ordered Cs0.5K0.5Au (#59); r2SCAN+rVV10; density 6.80 g/cm^3; energy above the lowest-energy combination of other phases 16 meV atom⁻¹; E_coh per atom 2.62 eV atom⁻¹